Calculated properties

Experiment gives Pt3Fe (disordered, Fm-3m) a saturation moment per atom of 1 μB (disordered by plastic deformation, 24.9 at.% Fe). At the DFT-LDA level, L12 Pt3Fe (remark: not the ground state) shows a magnetic moment of 1.03 μB per atom.
At the PET-OMAD-S+D3(BJ) (machine-learned potential) level, Ga7P4As2Sb (#160) (-0.75% uniaxial deformation along [0001]) shows a volume of 21.2 Å³ per atom.
At the MACE-MPA-0 (machine-learned potential) level, In4AlAs5 (#119) (-2.4% uniaxial deformation along [100]) shows a volume of 28.0 Å³ per atom.
At the DFT (PBE) level, FePtPdNi (#10) ([100] axis strained by +4.5%, remaining dimensions unchanged) shows a density of states within about 0.2 eV of the Fermi level of 1.163 states/eV per atom, a mean Fermi velocity of 2.794 10⁵ m/s, a spin polarisation near the Fermi level of -67.51 %, a largest spin moment on one atom of 3.213 μB, an energy relative to the unstrained cell of 25.43 meV/atom and a uniaxial stress, positive in tension of 12.14 GPa.
At the SevenNet-0 (machine-learned potential) level, CaZnFe4O8 (#160) (-4.5% uniaxial deformation along [1-100]) shows a volume of 11.6 Å³ per atom.
At the rev-vdW-DF2 level, MgGeO2 (#99) shows a density of 3.713 g/cm³, a mean distance to the nearest neighbour of 2.031 Å, a lattice constant a of 3.840 Å, a lattice constant c of 11.73 Å and a mean distance from the Ge site to its 4 nearest neighbours of 2.142 Å.
According to DFT (PBEsol), Y3AlN4 (#156) has an elastic constant C33 of 110.8 GPa, an elastic constant C44 of 64.66 GPa, a Poisson's ratio (Hill average) of 0.378, a longitudinal speed of sound in a polycrystal of 5.954 km/s, a transverse speed of sound in a polycrystal of 2.641 km/s and an elastic Debye temperature of 353.2 K.
At the SevenNet-0 (machine-learned potential) level, Sn3SiS8 (#47) (remark: doubtful: it relaxed to a cell whose proportions differ from the given one's by over 8%) shows a formation energy of -0.20 eV per atom.